ZrTa3C4 (No. 139) | r²SCAN | ratio of absorption cross-section to particle volume for a small sphere suspended in water at wavelengths of 400 to 700 nm: 25 μm²/μm³ | ratio of absorption cross-section to particle volume for a small sphere suspended in water at wavelengths of 700 to 1350 nm: 5.4 μm²/μm³
Sr2Ni4Ga3Si (P-4m2) | r²SCAN | ratio of absorption cross-section to particle volume for a small sphere suspended in water at wavelengths of 400 to 700 nm: 28 μm²/μm³ | ratio of absorption cross-section to particle volume for a small sphere suspended in water at wavelengths of 700 to 1350 nm: 5.1 μm²/μm³
CaCuIn3 (No. 107) | r²SCAN | ratio of absorption cross-section to particle volume for a small sphere suspended in water at wavelengths of 400 to 700 nm: 12 μm²/μm³ | ratio of absorption cross-section to particle volume for a small sphere suspended in water at wavelengths of 700 to 1350 nm: 6.1 μm²/μm³
Ir5Zn2GaB2 (No. 127) | r²SCAN | ratio of absorption cross-section to particle volume for a small sphere suspended in water at wavelengths of 400 to 700 nm: 15 μm²/μm³ | ratio of absorption cross-section to particle volume for a small sphere suspended in water at wavelengths of 700 to 1350 nm: 7.2 μm²/μm³